First-principles data

hydroxylated hexagonal La2O3(0001), with 10.0 OH per nm², surface O atom (bonded to 3 La, and to Ta of the adsorbate; 0.2 Å below the adsorbate-free surface's top heavy atom) beside the adsorbed product of the step O-H* + O-Ta(NMe2)4* → (O)2Ta(NMe2)3* + HNMe2 (earlier: Ta(NMe2)5 binds at O-H and loses NMe2 as HNMe2), coverage 0.83 per nm² by r2SCAN ΔSCF on r2SCAN+rVV10 geometries (remark: its lab check passed, but had no case like this; one of several forms of this termination; the surface is metastable, as it has a lower form; the substrate's O line converged slowly; the product may have lower forms) → initial-state part of the O 1s shift (relative to the substrate's own line) 0.39 eV
bare Cu(111) slab, O atom (bonded to C and Si; one of 3 alike) of intact adsorbed (3-aminopropyl)triethoxysilane, coverage = 0.67/nm2 by r2SCAN ΔSCF on r2SCAN+rVV10 geometries (remark: not checked against measurements) → initial-state part of the O 1s shift (relative to O bonded to C and Si in gaseous APTES, after adding the adsorbate-free surface's work function) 1.21 eV
hydroxylated α-cristobalite SiO$_2$(101) (single silanols, 4.9 OH/nm²), O atom (in CH3AlClO3; bonded to H and O; accepting an H bond from O, donating an H bond to O) of the adsorbed product of the step O-AlMeCl* + O3 → O-AlCl(CH2-OOOH)* (earlier: AlMe2Cl monomer binds at O-H and loses Me as CH4), coverage = 0.61/nm2 by r2SCAN ΔSCF on r2SCAN+rVV10 geometries (remark: not checked against measurements; the product may have lower forms) → initial-state part of the O 1s shift (relative to O bonded to O in gaseous O3) -0.44 eV
aminated m-HfO$_2$(001) surface with bridging NH$_2$ and bridging OH coverages of 3.8 and 3.8 nm⁻², respectively, O atom (bonded to O, and to N of the surface) of intact adsorbed O3, coverage = 0.95/nm2 by r2SCAN ΔSCF on r2SCAN+rVV10 geometries (remark: not checked against measurements; the surface is metastable, as it has a lower form; at best metastable, as a reacted form is lower; a bond of the surface opens) → initial-state part of the O 1s shift (relative to O bonded to O in gaseous O3) -0.95 eV